At the DFT-PBE level, CsRbSnI<sub>6</sub> in F-43m, no. 216 (remark: doubtful: the cell and its end members may not have kept one structure) shows a mixing enthalpy with respect to Fm-3m Cs<sub>2</sub>SnI<sub>6</sub> and Fm-3m Rb<sub>2</sub>SnI<sub>6</sub> of 0.450 meV per atom.